Calculated properties

boron-doped silicon (Fd-3m) with a substitutional dopant concentration of 9.2×10²⁰ cm⁻³ (1.85 at.%), periodic dopants in charge state q = 0, undoped lattice parameters from r2SCAN, w/o SOC by HSE06 on r2SCAN geometries (remark: not checked against measurements) -> hole Fermi energy measured down from the top of the valence band 0.294 eV, energy difference between the conduction band edge and the Fermi level (Ec − EF) 1.391 eV
F at the coincidence boundary between Mo (110) and Ru (0001), interfacial solute density of one atom per 1.05 nm², 15:16 surface cells in coincidence at 24.7°, ruthenium layer strained by 3% and 0.9% by r2SCAN meta-GGA (remark: not checked against measurements; an idealized interface, with no sites tried inside the Ru) -> E_seg,min (from a bulk Mo substitutional site, negative if bound) -1.46 eV
clean W(110), HfCl4 adsorbed on a full inhibitor layer of bis(dimethylamino)dimethylsilane (bound by SiMe2(NMe2)2 → SiC4H12N* + C2H6N*; 1.3 per nm²), surface cell area 1.48 nm², p = 10 Pa by transition-state theory on optB88-vdW//r2SCAN+rVV10 (remark: not checked against measurements; it binds more strongly between the inhibitors; rates may be too high at low temperature; with estimated vibrations) -> log10 of the equilibrium fractional coverage by the intact molecule at 250 °C, ignoring reactions -8.4
Ru(PF3)* → Ru* + PF3* on Ru(0001) with 9.8 preadsorbed O atoms per nm², in-plane cell area 1.02 nm² by RPBE//rev-vdW-DF2 (remark: the layer rearranges into a higher form than its reference, and a lower one may exist; the barrier may be too high, as the path starts above the reactants' lowest state; the saddle has no imaginary mode on a rigid slab) -> reverse barrier height, Eb,rev, from products at infinite separation on the surface 1.07 eV
clean (010) face of orthorhombic NiSi (Pnma, shortest axis b), surface Ni atom (bonded to 4 Si, and to Cl of the adsorbate; 0.2 Å above the adsorbate-free surface's top heavy atom) beside reacted SiMeCl3 (split into CH3Cl2Si (on Ni and Si) and Cl (on Si)), surface coverage 0.89 nm⁻² by r2SCAN ΔSCF on r2SCAN+rVV10 geometries (remark: its lab check passed, but had no case like this; the thin slab distorts; the surface is metastable, as it has a lower form; its calibration, in a metal, may not carry over; other products may be lower) -> binding energy of the Ni 2p3/2 photoemission line (zero at the Fermi level, calibrated using one measured line) 852.85 eV
Zn substituting for Ni at the Σ5 (310)[001] symmetric tilt grain boundary in CsCl-type NiAl, 3.86 solute atoms per nm² by LAK + Landauer transport (remark: the same calculation in r2SCAN missed its lab check on pure metals' clean boundaries; the solute changed the boundary's structure; may not be converged) -> solute-induced increase in specific grain boundary resistance 0.197 fΩ m², specific resistance 0.792 fΩ m², mean electron reflection probability 44.1 %, Landauer G/A 0.5573 ×10¹⁵ S/m²
In2O3 with an amorphous structure, O atom (bonded to 3 In; 3.67 Å from the defect) at interstitial H (charge +1; as a hydroxyl; nearest metals In at 2.7 Å, In at 2.7 Å, In at 2.8 Å, In at 3.1 Å and In at 3.3 Å) by r2SCAN meta-GGA (remark: not checked against measurements; a learned potential made the glass; includes a lasting rearrangement of the glass; without the cell's charged background, about 0.2 eV higher per unit of positive charge; with the core hole its sign may differ) -> O 1s binding energy shift in the initial-state approximation, relative to the O mean in the pristine film -0.24 eV, O 1s binding energy shift in the initial-state approximation, relative to the same atom without the defect -0.47 eV
o-hafnium(IV) oxide (space group Pca2_1), Cr interstitial defect (Cr_i), at the energy minimum of the migration path by HSE06 hybrid DFT (remark: not checked against measurements) -> relaxation volume ΔV_rel of the +3 charge state, Fermi energy at the valence band edge 20.5 Å3, relaxation volume of the defect with charge +3, electron chemical potential at the CBM 24.7 Å3
gas-phase dissociation IrCp(CO)2 → Ir(CO)2 + Cp by ωB97M-V//ωB97X-D3(BJ) (remark: not checked against measurements) -> bond dissociation energy (BDE) at 0 K 4.02 eV
third transition state in the aqueous cleavage of the Hf-O bond of Hf(OH)3-OHf(OH)3 (a cluster model of HfO2) by H2O2 (keeping its O-O bond), 3 further explicit waters, etchant at 1 mol/L, a path on which the metal first binds the new group; at this point: Hf-O forms and 2 H transfers by ωB97M-V/SMD//B3LYP-D4 -> Hf-O WBO (bond to leaving group) 0.48, charge of the central Hf in Knizia's intrinsic atomic orbital scheme 1.71 e, IAO partial charge of the leaving oxygen atom -0.81 e, Wiberg bond index (WBI) for the incipient Hf–O bond 0.48
K on the Pb site at the 180° ferroelectric domain wall on the (100) plane in tetragonal PbTiO3, coherently strained on SrTiO3, defect in the -1 charge state at (0, 0, 0) of the non-polar reference cell, areal defect density on the wall 1/65 Å⁻², flat-wall migration by HSE06 on r2SCAN+rVV10 geometries (remark: not checked against measurements; uncorrected for its images' field, which can attract the wall; may not be converged with the cell's length) -> ΔE‡ of the domain-wall step through the defect, easier direction 0.316 eV, barrier to the wall stepping through the defect in the less favourable direction 0.477 eV, overall energy barrier for the domain wall to pass the defect, easier direction 0.595 eV, ΔE_barrier for the DW to pass the defect, overall, harder direction 0.596 eV
H atom transfer from adsorbed CH3N(CH3)CH2CHNCH3 to the Si-terminated CoSi2(111) surface, leaving CH3N(CH3)CH2CNCH3* by harmonic transition-state theory on rev-vdW-DF2 (remark: this method missed its lab check on barriers) -> base-10 logarithm of the forward reaction rate constant in s⁻¹ at 200 °C 9.8, base-10 logarithm of the forward reaction rate constant in s⁻¹ at 300 °C 10.4, base-10 logarithm of the forward reaction rate constant in s⁻¹ at 400 °C 10.9, log10 kb (s⁻¹ per site, unit coverages) at 300 °C 7.4, log10 of the reaction probability per incident gas molecule at 300 °C 0.0